Simulation summary

| Crystal | Symmetry | Case | Theory | Vacuum work function [eV] |
|---|---|---|---|---|
| CaAuGa | Pnma | (210) surface | PBEsol | 3.39 |
| L12 PdCu₃ | - | (221) surface plane | r2SCAN | 4.61 |
| TiVTc₂ | Fm3̄m | (110) surface plane | r2SCAN | 4.55 |
| SrNiAs2 | Cmcm | (131) surface, no spin | r2SCAN+rVV10 | 3.75 |
| V₅Ru₂Os | I4/mmm | (100) surface plane | r2SCAN+rVV10 | 4.91 |
| MnFeSi₂ | P2₁ | (100) surface plane | r2SCAN | 4.51 |
| Ge₃Te₄ | R3̄m | (0001) surface plane | r2SCAN | 4.91 |
| Zr₆N | P3̄1m | (21̄1̄2) surface plane | r2SCAN | 3.19 |
| KPb₄S₅ | C2/m | (201) surface plane | r2SCAN+rVV10 | 4.62 |
| Tb₃Ga₈ | C2/m | (114̄) surface plane | r2SCAN | 4.11 |
| C15 ZrFe2 | Fd-3m | (311) surface | r2SCAN | 3.86 |
| Ti₂Pt | I4/mmm | (103) surface plane | r2SCAN | 4.29 |
| FeCoB | Fmmm | (110) surface | r2SCAN | 4.22 |
| CaGaP | Pnma | (210) surface plane | r2SCAN | 3.54 |
| Hf₂Zn | I4/mmm | (103) surface plane | r2SCAN | 4.36 |
| Ta₆Zn₇ | R3̄m | (112̄0) surface plane | r2SCAN | 4.67 |